Simulation summary

compound  system  method  remark  result
a 2-atom Pt cluster on θ-TaN(0001), with a full layer of NH in the places of the next N  lowest form found, unreacted with the surface  GGA-PBEsol  the same calculation in r2SCAN+rVV10 missed its lab check; rests on an intact structure that is metastable against reacting with the surface; an idealized termination  binding energy per atom relative to isolated adatoms (positive = bound) 0.97 eV; adatom detachment energy (one atom, final state an isolated adatom) 1.93 eV; formation energy per atom with respect to bulk metal 3.17 eV
monolayer MoTe2 with an adsorbed Ni_6 cluster  most stable cluster geometry obtained, surface reaction not included  HSE06+D3(BJ)//r2SCAN+rVV10  the same calculation in r2SCAN+rVV10 missed its lab check; an atom lies within the surface; includes the cost of raising sunken adatoms to the surface; rests on an intact structure that is metastable against reacting with the surface  binding energy per atom relative to isolated adatoms (positive = bound) -0.61 eV
Zn_n cluster (n = 6) on a 4H-SiC(0001) slab with all top Si atoms singly H-terminated  most stable cluster geometry obtained, surface reaction not included  r2SCAN+rVV10  this method missed its lab check; a larger cell may hold a lower, longer shape  binding energy per atom relative to isolated adatoms (positive = bound) 0.38 eV; adatom detachment energy (one atom, final state an isolated adatom) 0.51 eV; formation energy per atom with respect to bulk metal 1.22 eV; cohesive energy per atom of the adsorbed cluster, including its bonding to the surface, vs. free atoms (positive = bound) 0.47 eV; fragmentation energy, N → 4 + 2 atoms, both fragments adsorbed 0.74 eV; fragmentation energy, N → 3 + 3 atoms, both fragments adsorbed 1.00 eV
cluster of 4 Mg atoms on the bare RuO2(110) surface  most stable cluster geometry obtained, surface reaction not included  r2SCAN+rVV10  this method missed its lab check; rests on an intact structure that is metastable against reacting with the surface; the slab's magnetism may be an artefact  binding energy per atom relative to isolated adatoms (positive = bound) -0.08 eV; adatom detachment energy (one atom, final state an isolated adatom) 0.00 eV; formation energy per atom with respect to bulk metal -1.63 eV; cohesive energy per atom of the adsorbed cluster, including its bonding to the surface, vs. free atoms (positive = bound) 3.45 eV; fragmentation energy, N → 2 + 2 atoms, both fragments adsorbed -0.22 eV
a 6-atom Cu cluster on bare Si(100), with buckled dimers (p(2×2))  lowest form found, unreacted with the surface  r2SCAN+rVV10  this method missed its lab check; may include a change of the surface itself; an atom lies within the surface; includes the cost of raising sunken adatoms to the surface; the intact adatom is only metastable  binding energy per atom relative to isolated adatoms (positive = bound) 0.16 eV
cluster of 3 Pt atoms on the bare TiC(100) surface  most stable cluster geometry obtained, surface reaction not included  GGA-PBEsol  the same calculation in r2SCAN+rVV10 missed its lab check  binding energy per atom relative to isolated adatoms (positive = bound) 0.52 eV; adatom detachment energy (one atom, final state an isolated adatom) 0.92 eV; formation energy per atom with respect to bulk metal 0.75 eV
Ag_4 adsorbed on TMS-functionalized α-cristobalite SiO2(101) (2.4 O-TMS and 2.4 OH groups per nm²)  most stable cluster geometry obtained, surface reaction not included  r2SCAN+rVV10  this method missed its lab check; an atom lies within the surface; may include a change of the surface itself; the flat form isn't level  binding energy per atom relative to isolated adatoms (positive = bound) 1.17 eV; adatom detachment energy (one atom, final state an isolated adatom) 1.80 eV
Mn_6/F-TiN(111) (full F layer on the next N sites)  most stable cluster geometry obtained, surface reaction not included  GGA-PBEsol  the same calculation in r2SCAN+rVV10 missed its lab check; a larger cell may hold a lower, longer shape; rests on an intact structure that is metastable against reacting with the surface; a cluster changed between flat and heaped in this method; an idealized termination  binding energy per atom relative to isolated adatoms (positive = bound) 1.87 eV; adatom detachment energy (one atom, final state an isolated adatom) 2.76 eV; cohesive energy per atom of the adsorbed cluster, including its bonding to the surface, vs. free atoms (positive = bound) 1.99 eV; fragmentation energy, N → 4 + 2 atoms, both fragments adsorbed 4.19 eV; fragmentation energy, N → 3 + 3 atoms, both fragments adsorbed 4.55 eV
m-WO3(001)-supported Ru_3 cluster (bare support)  most stable cluster geometry obtained, surface reaction not included  GGA-PBEsol  the same calculation in r2SCAN+rVV10 missed its lab check  binding energy per atom relative to isolated adatoms (positive = bound) 0.52 eV; formation energy per atom with respect to bulk metal 2.86 eV; cohesive energy per atom of the adsorbed cluster, including its bonding to the surface, vs. free atoms (positive = bound) 4.91 eV
a 2-atom Bi cluster on bare GaN(10-10)  lowest form found, unreacted with the surface  rev-vdW-DF2  the same calculation in r2SCAN+rVV10 missed its lab check  binding energy per atom relative to isolated adatoms (positive = bound) 0.73 eV; adatom detachment energy (one atom, final state an isolated adatom) 1.46 eV; cohesive energy per atom of the adsorbed cluster, including its bonding to the surface, vs. free atoms (positive = bound) 3.00 eV
a 3-atom Zn cluster on monolayer 1T-PtSe2  lowest form found, unreacted with the surface  r2SCAN+rVV10  this method missed its lab check  binding energy per atom relative to isolated adatoms (positive = bound) 0.23 eV; adatom detachment energy (one atom, final state an isolated adatom) 0.43 eV; formation energy per atom with respect to bulk metal 1.12 eV; cohesive energy per atom of the adsorbed cluster, including its bonding to the surface, vs. free atoms (positive = bound) 0.57 eV
a 2-atom Ru cluster on bare InP(110)  lowest form found, including any reaction with the surface  rev-vdW-DF2  the same calculation in r2SCAN+rVV10 missed its lab check; may include a change of the surface itself; an atom lies within the surface; it reacts with the surface, and a lower structure may well be missing  binding energy per atom relative to isolated adatoms (positive = bound) 0.02 eV
Mg_2 cluster on uncovered β-Mo2N(001)  most stable cluster geometry obtained, surface reaction not included  RPBE  the same calculation in r2SCAN+rVV10 missed its lab check  binding energy per atom relative to isolated adatoms (positive = bound) 0.15 eV; adatom detachment energy (one atom, final state an isolated adatom) 0.31 eV; formation energy per atom with respect to bulk metal 0.03 eV; cohesive energy per atom of the adsorbed cluster, including its bonding to the surface, vs. free atoms (positive = bound) 1.31 eV
cluster of 5 Pd atoms on the bare RuAl(110) surface  most stable cluster geometry obtained, surface reaction not included  r2SCAN+rVV10  this method missed its lab check; the program warned about an electronic state; the slab's magnetism may be an artefact  binding energy per atom relative to isolated adatoms (positive = bound) 0.16 eV; adatom detachment energy (one atom, final state an isolated adatom) 0.41 eV; cohesive energy per atom of the adsorbed cluster, including its bonding to the surface, vs. free atoms (positive = bound) 4.46 eV; fragmentation energy, N → 3 + 2 atoms, both fragments adsorbed 0.46 eV
Zn3 cluster on freestanding monolayer MoS2 with one in 16 top S atoms missing  most stable cluster geometry obtained, surface reaction not included  r2SCAN+rVV10  this method missed its lab check; each separated part has a vacancy of its own  binding energy per atom relative to isolated adatoms (positive = bound) -0.08 eV; adatom detachment energy (one atom, final state an isolated adatom) -0.21 eV
cluster of 5 nickel atoms on the tungsten (110) surface with half a monolayer of oxygen ordered (2×1) in threefold hollow sites  most stable cluster geometry obtained, surface reaction not included  r2SCAN+rVV10  this method missed its lab check; a larger cell may hold a lower, longer shape; rests on an intact structure that is metastable against reacting with the surface; the flat form isn't level  binding energy per atom relative to isolated adatoms (positive = bound) 0.10 eV; adatom detachment energy (one atom, final state an isolated adatom) 0.20 eV; formation energy per atom with respect to bulk metal 0.86 eV; cohesive energy per atom of the adsorbed cluster, including its bonding to the surface, vs. free atoms (positive = bound) 3.98 eV; fragmentation energy, N → 3 + 2 atoms, both fragments adsorbed -0.40 eV
a 2-atom Co cluster on β-Si3N4(10-10) with 4.5 NH2 and 4.5 NH per nm²  lowest form found, unreacted with the surface  rev-vdW-DF2  the same calculation in r2SCAN+rVV10 missed its lab check; may include a change of the surface itself; an atom lies within the surface  binding energy per atom relative to isolated adatoms (positive = bound) 1.09 eV; adatom detachment energy (one atom, final state an isolated adatom) 2.18 eV
cluster of 2 Rh atoms on the bare IrO2(110) surface  most stable cluster geometry obtained, surface reaction not included  r2SCAN+rVV10  this method missed its lab check; may include a change of the surface itself; the thin slab distorts  binding energy per atom relative to isolated adatoms (positive = bound) 0.50 eV; adatom detachment energy (one atom, final state an isolated adatom) 1.00 eV; formation energy per atom with respect to bulk metal 1.33 eV; cohesive energy per atom of the adsorbed cluster, including its bonding to the surface, vs. free atoms (positive = bound) 4.46 eV
a 3-atom Rh cluster on Al(111)  lowest form found, including any reaction with the surface  RPBE  the same calculation in r2SCAN+rVV10 missed its lab check; it reacts with the surface, and a lower structure may well be missing  binding energy per atom relative to isolated adatoms (positive = bound) 0.39 eV
Mg_4 cluster on bare TiSi2(001) with the C54 (Strukturbericht) structure  most stable cluster geometry obtained, surface reaction not included  GGA-PBEsol  the same calculation in r2SCAN+rVV10 missed its lab check; rests on an intact structure that is metastable against reacting with the surface; the thin slab distorts; the surface is metastable, as it has a lower form  binding energy per atom relative to isolated adatoms (positive = bound) 0.45 eV; adatom detachment energy (one atom, final state an isolated adatom) 0.57 eV; formation energy per atom with respect to bulk metal 0.09 eV; cohesive energy per atom of the adsorbed cluster, including its bonding to the surface, vs. free atoms (positive = bound) 1.63 eV; fragmentation energy, N → 2 + 2 atoms, both fragments adsorbed 0.85 eV
cluster of 2 Ta atoms on the bare TaC(100) surface  most stable cluster geometry obtained, surface reaction not included  GGA-PBEsol  the same calculation in r2SCAN+rVV10 missed its lab check; the intact adatom is only metastable  binding energy per atom relative to isolated adatoms (positive = bound) 1.09 eV; adatom detachment energy (one atom, final state an isolated adatom) 2.18 eV
Nb_6 cluster on graphene  most stable cluster geometry obtained, surface reaction not included  GGA-PBEsol  the same calculation in r2SCAN+rVV10 missed its lab check  binding energy per atom relative to isolated adatoms (positive = bound) 3.28 eV; adatom detachment energy (one atom, final state an isolated adatom) 4.43 eV; formation energy per atom with respect to bulk metal 2.43 eV; fragmentation energy, N → 4 + 2 atoms, both fragments adsorbed 5.88 eV; fragmentation energy, N → 3 + 3 atoms, both fragments adsorbed 4.79 eV
monolayer MoSe2 with an adsorbed Mg_4 cluster  most stable cluster geometry obtained, surface reaction not included  HSE06+D3(BJ)//r2SCAN+rVV10  the same calculation in r2SCAN+rVV10 missed its lab check; a larger cell may hold a lower, longer shape  binding energy per atom relative to isolated adatoms (positive = bound) 0.40 eV; cohesive energy per atom of the adsorbed cluster, including its bonding to the surface, vs. free atoms (positive = bound) 0.90 eV; fragmentation energy, N → 2 + 2 atoms, both fragments adsorbed 0.81 eV
Pt_3 on a bare (110)-oriented rutile TiO2 substrate  most stable cluster geometry obtained, surface reaction not included  GGA-PBEsol  the same calculation in r2SCAN+rVV10 missed its lab check; depends on the slab's thickness  binding energy per atom relative to isolated adatoms (positive = bound) 1.45 eV; adatom detachment energy (one atom, final state an isolated adatom) 2.65 eV; formation energy per atom with respect to bulk metal 2.26 eV
a 6-atom Mg cluster on bare Ge(100), with buckled dimers (p(2×2))  lowest form found, unreacted with the surface  r2SCAN+rVV10  this method missed its lab check; an atom lies within the surface; a larger cell may hold a lower, longer shape; rests on an intact structure that is metastable against reacting with the surface; the flat form isn't level  binding energy per atom relative to isolated adatoms (positive = bound) 0.13 eV; formation energy per atom with respect to bulk metal -0.24 eV; cohesive energy per atom of the adsorbed cluster, including its bonding to the surface, vs. free atoms (positive = bound) 2.06 eV; fragmentation energy, N → 4 + 2 atoms, both fragments adsorbed 0.18 eV; fragmentation energy, N → 3 + 3 atoms, both fragments adsorbed 0.25 eV
a 2-atom Ru cluster on Mo(110), with half a layer of O in threefold hollows (2×1)  lowest form found, including any reaction with the surface  RPBE  the same calculation in r2SCAN+rVV10 missed its lab check; may include a change of the surface itself; it reacts with the surface, and a lower structure may well be missing  binding energy per atom relative to isolated adatoms (positive = bound) 0.05 eV
cluster of 2 Nb atoms on the bare GaAs(110) surface  most stable cluster geometry obtained, surface reaction not included  GGA-PBEsol  the same calculation in r2SCAN+rVV10 missed its lab check; rests on an intact structure that is metastable against reacting with the surface  binding energy per atom relative to isolated adatoms (positive = bound) 0.64 eV; adatom detachment energy (one atom, final state an isolated adatom) 1.28 eV; formation energy per atom with respect to bulk metal 1.89 eV
Pt(111)-supported Pd3 cluster  most stable cluster geometry obtained, surface reaction not included  r2SCAN+rVV10  this method missed its lab check; the program warned about an electronic state  binding energy per atom relative to isolated adatoms (positive = bound) 0.15 eV; adatom detachment energy (one atom, final state an isolated adatom) 0.31 eV; cohesive energy per atom of the adsorbed cluster, including its bonding to the surface, vs. free atoms (positive = bound) 3.93 eV
Ta(110)-supported Mn3 cluster  most stable cluster geometry obtained, surface reaction not included  GGA-PBEsol  the same calculation in r2SCAN+rVV10 missed its lab check  binding energy per atom relative to isolated adatoms (positive = bound) 0.17 eV; adatom detachment energy (one atom, final state an isolated adatom) 0.32 eV; cohesive energy per atom of the adsorbed cluster, including its bonding to the surface, vs. free atoms (positive = bound) 3.98 eV
a 2-atom Zn cluster on monolayer WS2  lowest form found, unreacted with the surface  GGA-PBEsol  the same calculation in r2SCAN+rVV10 missed its lab check  binding energy per atom relative to isolated adatoms (positive = bound) 0.13 eV; adatom detachment energy (one atom, final state an isolated adatom) 0.25 eV; formation energy per atom with respect to bulk metal 1.34 eV; cohesive energy per atom of the adsorbed cluster, including its bonding to the surface, vs. free atoms (positive = bound) 0.24 eV
cluster of 4 aluminum atoms on an octahedrally coordinated (1T) SnS2 monolayer  most stable cluster geometry obtained, surface reaction not included  HSE06+D3(BJ)//r2SCAN+rVV10  the same calculation in r2SCAN+rVV10 missed its lab check; the intact adatom is only metastable; rests on an intact structure that is metastable against reacting with the surface; the program warned about an electronic state; the flat form isn't level  binding energy per atom relative to isolated adatoms (positive = bound) 0.71 eV
cluster of 4 Mg atoms on the bare AlN(10-10) surface  most stable cluster geometry obtained, surface reaction not included  rev-vdW-DF2  the same calculation in r2SCAN+rVV10 missed its lab check; a much lower form may have been missed; a cluster changed between flat and heaped in this method; the flat form isn't level  binding energy per atom relative to isolated adatoms (positive = bound) 0.08 eV; adatom detachment energy (one atom, final state an isolated adatom) 0.38 eV; formation energy per atom with respect to bulk metal -0.03 eV; cohesive energy per atom of the adsorbed cluster, including its bonding to the surface, vs. free atoms (positive = bound) 1.40 eV